{"compound": "clean TiN (100) facet", "system": "Mo(CO)6 adsorbed on a full inhibitor layer of butanal (bound by butanal → C4H7O* + ½ H2; 5.6 per nm²), less one molecule per cell,, 1.78 nm² of surface per supercell", "method": "r2SCAN+rVV10", "remark": "not checked against measurements", "adsorption energy of the intact molecule, negative when bound [eV]": -0.57}
{"compound": "SiO₂ (amorphous, Si-CH₃ surface density 4.1/nm²)", "system": "(1-ethyl-1,4-cyclohexadiene)(ethylbenzene)ruthenium adsorbed, 1.45 nm² of surface per supercell", "method": "ωB97M-V//r2SCAN+rVV10", "remark": "not checked against measurements; one patch of a glass that a learned potential made; the slab may have a lower form", "adsorption energy of the intact molecule, negative when bound [eV]": -0.85}
{"compound": "β-Si3N4(0001) with 6.0 OH and 6.0 NH per nm², carrying the product of O-H* + RuCp2 → O-Ru(C5H5)* + CpH", "system": "H2 adsorbed, 1.50 nm² of surface per supercell", "method": "r2SCAN+rVV10", "remark": "not checked against measurements; the slab has a lower form", "adsorption energy of the intact molecule, negative when bound [eV]": -0.58}
{"compound": "amorphous HfO2 with 6.7 OH per nm²", "system": "trichloro(cyclopentadienyl)hafnium adsorbed on a full inhibitor layer of acetic acid (bound by AcOH + OH* → C2H3O2* + H2O; 6.7 per nm²), less one molecule per cell,, 1.19 nm² cell", "method": "ωB97M-V//r2SCAN+rVV10", "remark": "not checked against measurements; includes a rearrangement of the surface; one patch of a glass that a learned potential made", "adsorption energy of the intact molecule, negative when bound [eV]": -1.30}